With rev-vdW-DF2, we obtain for the reaction Ti(N(CH3)2)3(Cp)* → Ti(N(CH3)2)3* + (Cp)* on Si/Ti-terminated C54-TiSi2(131) (axes a < b < c) (remark: this method missed its lab check) an energy of the transition state relative to the gas-phase reactant of -1.94 eV.
Calculations on the reaction H2* → 2 H* on Ru(0001) precovered with 1.3 cymene per nm² (1.59 nm² cell, cymene: p-cymene) with r²SCAN+rVV10//rev-vdW-DF2 (remark: the same calculation in rev-vdW-DF2 missed its lab check on clean surfaces' barriers; any barrier to entering the layer is left out; the top lies below the separated reactants or products) yield an energy of the transition state relative to the gas-phase reactant of -0.64 eV.
Calculations on the reaction Rh(EtCp)(chd)* → Rh(cyclo[C(CHCH3)CHCHCHCH])(chd)* + H* on Rh(111) precovered with 7.6 CO per nm² (1.57 nm² cell, chd: 1,3-cyclohexadiene) with r²SCAN+rVV10//rev-vdW-DF2 (remark: the same calculation in rev-vdW-DF2 missed its lab check on clean surfaces' barriers; any barrier to entering the layer is left out; the slab's lower magnetic state isn't used) yield an energy of the transition state relative to the gas-phase reactant of -2.27 eV.
With RPBE//rev-vdW-DF2, we obtain for Ir(acac)(CO)$_2$(a) → Ir(acac)(CO)(a) + CO(a) over Ir(211) carrying a preadsorbed H layer of 5.5 per nm² (1.82 nm² cell, acac: acetylacetonate) (remark: the top lies below the separated reactants or products) an energy of the transition state relative to the gas-phase reactant of -0.41 eV and an energy of the transition state less that on the clean surface, both relative to the gas of 1.58 eV.